## Co2NiCuAl4 in P4/mmm, neutral Co vacancy, 32-atom cell, from the pure elements
PET-OMat-S (machine-learned potential) results
formation energy: 1.00 eV

## NaCl-type gallium phosphide, neutral Ga monovacancy (V_{Ga}), gallium-rich, 32 atoms/cell
DFT (PBEsol) results
formation energy: 1.74 eV

## Ag6Sn2Sr in #123, neutral Sr monovacancy (V_{Sr}), 36-atom cell, chemical potentials of the pure elements
PET-OMAD-S (machine-learned potential) results
formation energy: 3.01 eV

## Zr2Ta2WC5 in C2/m, neutral Zr vacancy, 30-atom cell, from the pure elements
HSE06 hybrid DFT results
remark: doubtful: it includes the strain energy of another functional's geometry
formation energy: 6.02 eV

## CrPt2 in #69, neutral interstitial B atom (B_{i}), chromium-rich, 36 atoms/cell
MACE-MPA-0 (machine-learned potential) results
formation energy: 0.58 eV

## PdAg3 in P63/mmc, neutral Ag-on-Pd antisite, 24-atom cell, Pd-rich
r2SCAN+SOC results
remark: doubtful: it includes the strain energy of another functional's geometry
formation energy: 0.28 eV

## C4MoTiZr2 in #12, neutral Zr antisite on the Ti site (Zr_{Ti}), 32-atom cell, chemical potentials of the pure elements
HSE06 hybrid DFT results
remark: doubtful: it includes the strain energy of another functional's geometry
formation energy: 0.10 eV

## Ba3LaO9Sn2 in #164, neutral La antisite on the Ba site (La_{Ba}) (site 2 of 2), 30-atom cell, chemical potentials of the pure elements
optB88-vdW results
remark: doubtful: it includes the strain energy of another functional's geometry
formation energy: -1.94 eV